NiRh3Cu2Al2 (Fmm2) by RPBE (remark: doubtful: it includes the strain energy of another functional's geometry) → energy of mixing from Ni2CuAl and Rh2CuAl in the Pmm2 structure 13.78 meV/atom